Simulation summary

Calculations on Co$_{8}$Ru intermetallic (space group I4/mmm, no. 139) with PBEsol yield an isotropic shear modulus μ (Hill approximation) of 117.7 GPa, an aggregate Young's modulus Y (VRH) of 299.7 GPa, an elastic constant C$_{11}$ of 406.1 GPa, an elastic constant C$_{12}$ of 69.49 GPa, an elastic constant C$_{13}$ of 177.3 GPa and an elastic constant C$_{33}$ of 322.6 GPa. Calculations on thallium barium lead telluride (Tl$_{2}$BaPb$_{2}$Te$_{4}$) (space group C2/m, no. 12) with PET-OMat-S (machine-learned potential) yield an isotropic shear modulus μ (Hill approximation) of 6.97 GPa, an aggregate Young's modulus Y (VRH) of 18.37 GPa, a Hill-averaged Poisson ratio of 0.318, a longitudinal sound speed in the polycrystalline material of 1.944 km s⁻¹, a shear sound speed (polycrystalline) of 1.004 km s⁻¹ and a Debye temperature Θ$_{D}$ from the average sound velocity of 98.48 K. Calculations on Mg$_{3}$HgS$_{3}$Te (space group R3m, no. 160) with PET-MAD-S 1.6 (machine-learned potential) yield an isotropic shear modulus μ (Hill approximation) of 18.39 GPa, an aggregate Young's modulus Y (VRH) of 49.28 GPa, an elastic constant C$_{11}$ of 79.36 GPa, an elastic constant C$_{12}$ of 37.93 GPa, an elastic constant C$_{13}$ of 34.30 GPa and an elastic constant C$_{33}$ of 89.89 GPa. Calculations on scandium zinc oxide (Sc$_{2}$Zn$_{2}$O$_{5}$) (space group P$\bar{3}$m1, no. 164) with rev-vdW-DF2 yield an isotropic shear modulus μ (Hill approximation) of 25.03 GPa, an aggregate Young's modulus Y (VRH) of 67.65 GPa, an elastic constant C$_{11}$ of 241.8 GPa, an elastic constant C$_{12}$ of 120.1 GPa and an elastic constant C$_{13}$ of 20.15 GPa. With rev-vdW-DF2, we obtain for HfSHCl (space group R3m) an isotropic shear modulus μ (Hill approximation) of 31.50 GPa, an aggregate Young's modulus Y (VRH) of 78.75 GPa, an elastic constant C$_{11}$ of 194.7 GPa, an elastic constant C$_{12}$ of 54.35 GPa and an elastic constant C$_{13}$ of 10.56 GPa. Calculations on ordered Sn$_{0.5}$Ge$_{0.5}$N (space group R$\bar{3}$m, no. 166) with PET-OMat-S (machine-learned potential) yield an isotropic shear modulus μ (Hill approximation) of 104.7 GPa, an aggregate Young's modulus Y (VRH) of 246.3 GPa, an elastic constant C$_{11}$ of 223.9 GPa, an elastic constant C$_{12}$ of 64.04 GPa, an elastic constant C$_{13}$ of 41.84 GPa and an elastic constant C$_{33}$ of 433.0 GPa. With SevenNet-0 (machine-learned potential), we obtain for In$_{2}$Y$_{6}$CN (space group P4/mmm, no. 123) an isotropic shear modulus μ (Hill approximation) of 32.91 GPa, an aggregate Young's modulus Y (VRH) of 85.91 GPa, an elastic constant C$_{11}$ of 132.9 GPa, an elastic constant C$_{12}$ of 46.10 GPa, an elastic constant C$_{13}$ of 44.66 GPa and an elastic constant C$_{33}$ of 125.1 GPa. Calculations on KAuCdS2 (space group P2/c) (on the lattice of KAuCdSe2) with PBEsol yield an isotropic shear modulus μ (Hill approximation) of 6.48 GPa, an aggregate Young's modulus Y (VRH) of 16.70 GPa, a Hill-averaged Poisson ratio of 0.289, a longitudinal sound speed in the polycrystalline material of 2.103 km s⁻¹ and a shear sound speed (polycrystalline) of 1.146 km s⁻¹. Calculations on ordered HgSe$_{0.375}$Te$_{0.625}$ (space group P3m1, no. 156) with Stillinger-Weber (force field) yield an isotropic shear modulus μ (Hill approximation) of 15.67 GPa, an aggregate Young's modulus Y (VRH) of 42.16 GPa, an elastic constant C$_{11}$ of 67.60 GPa, an elastic constant C$_{12}$ of 36.19 GPa, an elastic constant C$_{13}$ of 32.60 GPa and an elastic constant C$_{33}$ of 70.77 GPa. With PET-MAD-S 1.6 (machine-learned potential), we obtain for Sc4AuCu2Zn (space group R-3m) an isotropic shear modulus μ (Hill approximation) of 40.16 GPa, an aggregate Young's modulus Y (VRH) of 103.9 GPa, an elastic constant C$_{11}$ of 142.2 GPa, an elastic constant C$_{12}$ of 57.83 GPa, an elastic constant C$_{13}$ of 52.56 GPa and an elastic constant C$_{33}$ of 144.8 GPa. Calculations on Al$_{3}$In$_{3}$As$_{2}$Sb$_{4}$ (space group P3m1, no. 156) (lattice parameters set to Ga$_{3}$Al$_{3}$As$_{2}$Sb$_{4}$ values) with r2SCAN yield an isotropic shear modulus μ (Hill approximation) of 27.35 GPa, an aggregate Young's modulus Y (VRH) of 73.88 GPa, an elastic constant C$_{11}$ of 121.8 GPa, an elastic constant C$_{12}$ of 67.66 GPa and an elastic constant C$_{13}$ of 52.97 GPa. With PET-OMAD-S (machine-learned potential), we obtain for Au$_{4}$Ga$_{3}$Bi$_{3}$ intermetallic (space group P3m1, no. 156) an isotropic shear modulus μ (Hill approximation) of 9.04 GPa, an aggregate Young's modulus Y (VRH) of 26.10 GPa, an elastic constant C$_{11}$ of 98.57 GPa, an elastic constant C$_{12}$ of 69.99 GPa, an elastic constant C$_{13}$ of 64.53 GPa and an elastic constant C$_{33}$ of 94.85 GPa.